The (210) surface of TiPdSi [Pnma] was studied in PET-MAD, where its adsorption energy of whole CO by a learned potential, which relaxed the structures equals -1.71 eV.
The (10-10) surface of Hf3Pd2In3 [P-62m] was studied in PET-MAD, where its adsorption energy of whole CO by a learned potential, which relaxed the structures equals -2.79 eV.
The (0001) surface of Ta4AlC3 [P63/mmc] was studied in PET-MAD, where its adsorption energy of whole CO by a learned potential, which relaxed the structures equals -2.58 eV.